Formula, Symmetry, Theory, Formation energy [eV atom⁻¹]
LaPd2Au, R-3m, r²SCAN, -0.74
Ti₂HfZn intermetallic, "I4/mmm, tetragonal", r2SCAN+SOC, -0.07